* (101) surface of α-cristobalite SiO2 with a single-silanol density of 4.9 nm⁻², N atom (in C7H15N2, which has no bond to the surface; bonded to H and 2 C; donating an H bond to O; one of 2 alike) of reacted N,N'-dimethyl-2,4-pentanediimine (enamine) (turned into C7H15N2 (with H from the slab, with no bond to the surface)), coverage = 0.61/nm2: r2SCAN ΔSCF on r2SCAN+rVV10 geometries (remark: its lab check passed, but had no case like this; other products may be lower) N 1s core ionization energy (relative to the vacuum level of the surface with no adsorbate, calibrated using one experimental peak) 405.17 eV
* β-Si3N4(0001) slab terminated by 6.0 NH2 and 6.0 NH per square nanometer of surface, surface N atom (bonded to 2 H and Si, and to Hf of the adsorbate; donating an H bond to N; 0.1 Å above the adsorbate-free surface's top heavy atom; one of 3 alike) beside the adsorbed product of the step Hf-N-H* + BCl3 → Hf-N-BCl2* + HCl (earlier: HfCl4 binds at N-H and loses Cl as HCl, then NH3 replaces the grafted group's Cl with NH2, releasing HCl (three times)), coverage = 0.67/nm2: HSE06 ΔSCF on r2SCAN+rVV10 geometries (remark: its lab check passed, but had no case like this; the product may have lower forms) N 1s core ionization energy (relative to the vacuum level of the surface with no adsorbate, calibrated using one experimental peak) 402.26 eV, N 1s binding energy shift relative to the substrate peak 1.82 eV